DFT results

compound & symmetry & method & calculated minimum direct band gap [eV] \\
\hline
Ba$_2$HfZrO$_6$ & P4/mmm & rSCAN & 3.939 \\